{"compound": "IrSi (iridium silicide)", "space_group": "Pnma, no. 62", "system": "MnP prototype, b < a < c setting, pure shear stress on (001) along [010], other strains free to relax", "method": "r2SCAN meta-GGA", "d_min(Ir–Si) at peak stress (neighbor pairs of the unstrained lattice) [Å]": 2.36, "largest separation of initially neighbouring iridium and silicon atoms at the highest stress reached [Å]": 2.68, "d_min(Si–Si) at peak stress (neighbor pairs of the unstrained lattice) [Å]": 2.59, "longest Si–Si bond length at peak stress (bonds as defined in the unstrained crystal) [Å]": 2.81, "d_min(Ir–Ir) at peak stress (neighbor pairs of the unstrained lattice) [Å]": 2.83, "longest Ir–Ir bond length at peak stress (bonds as defined in the unstrained crystal) [Å]": 2.83}